DFT results

- gaseous Zr(NMe2)3(SMe)⁻, doublet, anion of: tris(dimethylamido)(methanethiolato)zirconium: ωB97X-D3(BJ) Hirshfeld charge on the Zr atom 0.48 e, least positive Hirshfeld charge on one dimethylamido ligand -0.36 e, most positive Hirshfeld charge on one dimethylamido ligand -0.34 e, Hirshfeld charge on the methanethiolato ligand -0.42 e, Hirshfeld spin population on the Zr atom 0.73, Hirshfeld spin population on each dimethylamido ligand 0.04